Simulation summary

| Formula | Case | Functional | Remark | Result |
|---|---|---|---|---|
| solid Ir(cod)(C5H5) | hypothetical P21/c molecular crystal with 4 formula units in the primitive cell, packing taken from the Co analog | r2SCAN+rVV10//rev-vdW-DF2 | the same calculation in rev-vdW-DF2 missed its lab check on differences between like compounds; melting and decomposition are ignored | log10(p_vap/Pa) at 25 °C -2.6; log10(p_vap/Pa) at 50 °C -1.2; log10(p_vap/Pa) at 100 °C 1.1; log10(p_vap/Pa) at 150 °C 2.8; temperature for a sublimation pressure of 1 Torr 402 K |
| solid Fe(C14H14O) (C14H14O has SMILES CC(CC([O-])=C1C=CC=C1)c1cc[cH-]c1) | molecular crystal, space group P212121, 4 formula units per primitive cell | rev-vdW-DF2 | this method missed its lab check on differences between like compounds; melting and decomposition are ignored; this method overstates metal-organics' vapor pressures, on average over tenfold; this functional's sublimation energies depend on the pseudopotentials | log10(p_vap/Pa) at 25 °C -2.8; log10(p_vap/Pa) at 75 °C 0.0; log10(p_vap/Pa) at 125 °C 2.0; log10(p_vap/Pa) at 175 °C 3.5; temperature for a sublimation pressure of 1 Torr 402 K |
| solid Si3O2Cl8 (SMILES Cl[Si](Cl)(Cl)O[Si](Cl)(Cl)O[Si](Cl)(Cl)Cl) | molecular crystal, orthorhombic, sp. gr. Pnma, 4 f.u. per unit cell | r2SCAN-D4//rev-vdW-DF2 | the same calculation in rev-vdW-DF2 missed its lab check on differences between like compounds; melting and decomposition are ignored | log10(p_vap/Pa) at 0 °C 0.9 |
| solid Be4(NO3)6O | molecular crystal, space group P3, 3 formula units per primitive cell | r2SCAN-D4//rev-vdW-DF2 | the same calculation in rev-vdW-DF2 missed its lab check on differences between like compounds; melting and decomposition are ignored | log10(p_vap/Pa) at 25 °C -2.5; log10(p_vap/Pa) at 75 °C 0.4; log10(p_vap/Pa) at 125 °C 2.5; log10(p_vap/Pa) at 175 °C 4.2; temperature for a sublimation pressure of 1 Torr 387 K |
| solid Mn(C11H12N)(CO)3 | molecular crystal, space group P-1, 2 formula units per primitive cell | rev-vdW-DF2 | this method missed its lab check on differences between like compounds; melting and decomposition are ignored; this method overstates metal-organics' vapor pressures, on average over tenfold; this functional's sublimation energies depend on the pseudopotentials | log10(p_vap/Pa) at 25 °C -2.8; log10(p_vap/Pa) at 75 °C 0.0; log10(p_vap/Pa) at 125 °C 2.0; log10(p_vap/Pa) at 175 °C 3.6; temperature for a sublimation pressure of 1 Torr 400 K |
| solid Os(C9H12)(acac)2 (C9H12 has SMILES C1=CC2CC=CC(C1)C2) | hypothetical P-1 molecular crystal with 2 formula units in the primitive cell, packing taken from the Ru analog | r2SCAN+rVV10//rev-vdW-DF2 | the same calculation in rev-vdW-DF2 missed its lab check on differences between like compounds; melting and decomposition are ignored | log10(p_vap/Pa) at 25 °C -6.2; log10(p_vap/Pa) at 125 °C -0.2; log10(p_vap/Pa) at 175 °C 1.8; log10(p_vap/Pa) at 225 °C 3.4; temperature for a sublimation pressure of 1 Torr 458 K |